Simulation summary

With r2SCAN on HSE06 geometries, we obtain for the gallium–silicon complex (GaAs–SiAs) in zinc-blende GaAs [F$\bar{4}$3m, #216] (charge 0, spin 1/2, about C1 symmetry, nucleus: Ga with 3 As at 2.42 to 2.49 Å and 1 Ga at 2.50 Å, 2.5 Å from the atom with the most spin) (remark: sensitive to the k-mesh; the isotropic part lacks core polarization; in a test radical the isotropic part was over 25% off the all-electron value) a Fermi contact term for ⁶⁹Ga of 150 MHz and an anisotropic part (A∥ − a$_{iso}$)/2 of the ⁶⁹Ga hyperfine interaction of 30.9 MHz.
With PBEsol ΔSCF on r2SCAN+rVV10 geometries, we obtain for a C atom (in a molecule with no bond to the surface; bonded to 3 H and Hf) of intact adsorbed Hf(MeCp)2Me(OMe) on surface-hydroxylated (0001) α-Al$_2$O$_3$ (areal density of bridging OH = 15.3 nm⁻²) (0.73 nm⁻² coverage) (remark: its lab check passed, but had no case like this) a C 1s binding energy (referenced to the vacuum level of the adsorbate-free surface, calibrated to one measured line) of 287.73 eV.
Calculations on the 4-cation-layer free-standing (110) slab of α-PbO$_2$-structured GeO$_2$ (Pbcn) (hkl in the 4.3 × 5.3 × 4.8 Å cell setting, 3 H$_2$O/33 Å² adsorbed on each face) with PBEsol on r2SCAN+rVV10 geometries (remark: not checked against measurements) yield a formation energy from bulk rutile (P42/mnm) and free H$_2$O molecules at 0 K of -102.2 meV per cation and an E$_{rel}$ of the parent bulk (ref. bulk rutile, P42/mnm) of 98.0 meV per cation.
With HSE06 on r2SCAN geometries, we obtain for a Zn atom (neighbours O at 1.96, 2.01, 2.16 and 2.20 Å; H at 1.73 Å; nearest metal Ga at 3.09 Å; 1.73 Å from the defect) at an O vacancy with one H 2.3 Å away (charge 0; as H on metal; the missing O was bonded to 1 Ga and 2 Zn; the metals nearest to the vacant site are Ga at 1.7 Å, Zn at 1.8 Å, Zn at 2.2 Å, Zn at 2.6 Å and Ga at 3.2 Å) in amorphous In-Ga-Zn oxide (In:Ga:Zn = 1:3:6) (remark: a learned potential made the glass; this form is never the stable one in HSE06) an atomic s spin population ρ$_s$ in the PAW sphere of 0.009 electrons, a p contribution to the atom's net spin in its projector augmented-wave (PAW) sphere of 0.018 electrons and an atomic d spin population ρ$_d$ within the PAW radius of 0.009 electrons.